* hcp argon (P6_3/mmc, no. 194), pressurized to 4 GPa: PBE0-1/3 calculated E_gap 12.42 eV [measured: Ar (fcc, Fm-3m) at ambient pressure: band gap 14.19 eV]
* tantalum vanadium nitride TaVN2 (P-6, no. 174): hybrid DFT (HSE06) calculated E_gap 0.00 eV
* Sr2InSbO6 (C2/m): DFT (r2SCAN) formation energy per atom -2.42 eV atom⁻¹
* Al2InP2Sb (P3m1, no. 156), under biaxial strain of +2.4% in the (0001) plane: DFT-PBEsol N(E) within ~0.2 eV of E_F 0.103 states/eV per atom, energy difference ΔE with respect to the unstrained lattice 9.304 meV per atom, avg. in-plane stress (+ = tension) 2.581 GPa
* yttrium rhodium hydride YRhH6 (R-3m, no. 166): DFT (r2SCAN) bulk modulus B_0 81 GPa
* copper titanium phosphide Cu2TiP2 (P-3m1, no. 164): HSE12s N(E) within ~0.2 eV of E_F 0.115 states/eV per atom
* Mo2IrRh intermetallic (Cmmm, no. 65): MS-PBEl N(E) within ~0.2 eV of E_F 0.514 states/eV per atom, mean Fermi velocity ⟨v_F⟩ 6.526 10⁵ m/s
* Hg3Mg2Se3Te2 (R3m, no. 160), under biaxial strain of -3% in the (0001) plane: DFT-PBEsol calculated E_gap 0.00 eV
* AlIn4Sb3P2 (Cm, no. 8): hybrid DFT (HSE06) calculated E_gap 0.73 eV
* Sr3Zn intermetallic (P4/mmm, no. 123): DFT (r2SCAN) a 4.001 Å, unit-cell parameter c 10.47 Å, density ρ 3.252 g cm⁻³, mean distance to the closest neighbouring atom 3.538 Å
* CGeSi3 (R3m, no. 160): r2SCAN+rVV10 N(E) within ~0.2 eV of E_F 0.098 states/eV per atom
* LaIrCu intermetallic (P-6m2, no. 187): GAM (remark: doubtful: it relaxed to a cell whose proportions differ from the given one's by over 8%) mean atomic volume 21.7 A^3/atom
* WSnCu6SeS7 (R3m, no. 160): DFT-PBEsol bulk modulus B_0 64 GPa
* Rh2Ni3 (Immm), -0.5% biaxial strain in the (100) plane: SevenNet-l3i5 (machine-learned potential) (remark: without LO-TO splitting) highest Γ-point phonon frequency 238 cm⁻¹
* TiVZn4 (P4/mmm): DFT-PBEsol mean atomic volume 13.8 A^3/atom
* cesium copper cadmium selenide CsCuCdSe2 (Cmme, no. 67): DFT-PBEsol total (electronic + ionic) dielectric constant 10.8
* silver titanium chromium sulfide Ag2TiCrS4 (P2/m, no. 10): DFT-PBEsol calculated E_gap 0.00 eV
* lanthanum gold indium oxide LaAu2InO4 (P-3m1, no. 164): SevenNet-0 (machine-learned potential) formation energy per atom -1.56 eV atom⁻¹
* Mg2ZrTi intermetallic (P4mm, no. 99): PBEsol+DMFT long-time d-shell moment in the paramagnet (maximum over sites) 0.193 μ_B, maximum short-time (τ = 0) d-shell moment 1.706 μ_B, quasiparticle mass renormalisation 1.137
* titanium tungsten niobium carbide TiW2NbC4 (Pmm2, no. 25): hybrid DFT (HSE06) formation energy per atom -0.36 eV atom⁻¹
* Fe2LiIO6 (R3, no. 146): hybrid DFT (HSE06) mean atomic volume 11.5 A^3/atom
* strontium manganese tin antimonide SrMnSnSb (Cmcm, no. 63): DFT (LDA) N(E) within ~0.4 eV of E_F 0.773 states/eV per atom, spin polarization ratio near the Fermi energy -34.17 %, maximum local spin moment 3.414 μ_B
* Sc2CH2 (P-3m1): DFT-PBEsol softest optical mode frequency at q = 0 (negative if unstable) 220.8 cm⁻¹
* InVSbF6 (P3, no. 143), under biaxial strain of +2% in the (0001) plane: r2SCAN+rVV10 softest optical mode frequency at q = 0 (negative if unstable) 72.56 cm⁻¹